formula, system, theory, remark, result
amorphous InGaZnO_x (In/Ga/Zn molar ratio 2/3/1), "O atom (bonded to 1 In and 2 Ga at 1.86 to 2.08 Å), defect-free, melt-quenched sample 3", HSE06 on r²SCAN geometries, such values missed their lab check; a learned potential made the glass, C_Q(¹⁷O) 4.56 MHz
amorphous InGaO_x (In/Ga = 2/1), "O atom (bonded to 4 In at 2.13 to 2.32 Å) (the lower in coupling of 2 such), defect-free, melt-quenched sample 3", r²SCAN, such values missed their lab check; a learned potential made the glass, C_Q(¹⁷O) 2.11 MHz; asymmetry ηQ of the quadrupole coupling tensor 0.30
amorphous InGaO_x (In/Ga = 1/2), "O atom (bonded to 2 In and 1 Ga; 3.89 Å from the defect) at an O vacancy (charge 0; the missing O was bonded to 3 Ga; nearest metals Ga at 1.5 Å, In at 2.2 Å, Ga at 2.8 Å, Ga at 2.9 Å and Ga at 3.4 Å)", LAK on r²SCAN geometries, such values missed their lab check; a learned potential made the glass, C_Q(¹⁷O) 5.52 MHz
amorphous Ga-Zn oxide (Ga:Zn = 5:1), "O atom (bonded to 3 Ga at 1.85 to 1.91 Å), defect-free, quenched sample 8", r²SCAN, such values missed their lab check; a learned potential made the glass, C_Q(¹⁷O) 6.38 MHz; asymmetry ηQ of the quadrupole coupling tensor 0.34